Computed values

compound	system	functional	remark	result
outward Si diffusion at Rh(111)	Si coverage 1.8 nm⁻², outward, lowest-energy site at 2.15–4.3 Å depth → lowest-energy surface site	rev-vdW-DF2	not checked against measurements; metastable, as a structure with a displaced host atom lies lower; the saddle leads to a state with a displaced host atom; not the effective barrier, as the route passes a lower minimum that would trap the atom	saddle-point energy relative to the initial site, ZPE not included 0.34 eV
bare amorphous Al2O3	Cl atom (bonded to Si) of intact adsorbed SiH2Cl2, coverage 0.90 per nm²	HSE06 ΔSCF on r2SCAN+rVV10 geometries	its lab check passed, but had no case like this; one small patch, and a learned potential made the glass; at best metastable, as a reacted form is lower	EB(Cl 2p3/2) (adsorbate-free surface E_vac = 0, calibrated to one experimental line) 206.45 eV